wurtzite GaN (P63mc), As on N's site next to Zn on Ga's site, charge -1
functional: DFT-r2SCAN
remark: such values missed their lab check, which had only other elements
mean initial-state Ga 2p binding energy shift of 3 atoms at 2.9 Å from the defect centre, relative to the pristine crystal: -0.33 eV
initial-state chemical shift of the gallium 2p binding energy for one atom 3.0 Å from the centre of the defect, referenced to the perfect lattice: -0.35 eV
mean initial-state Ga 2p binding energy shift of 2 atoms at 3.2 Å from the defect centre, relative to the pristine crystal: -0.45 eV
mean initial-state Ga 2p binding energy shift of 2 atoms at 3.3 Å from the defect centre, relative to the pristine crystal: -0.45 eV
mean initial-state Ga 2p binding energy shift of 2 atoms at 3.7 Å from the defect centre, relative to the pristine crystal: -0.46 eV
mean initial-state Ga 2p binding energy shift of 2 atoms at 3.9 Å from the defect centre, relative to the pristine crystal: -0.47 eV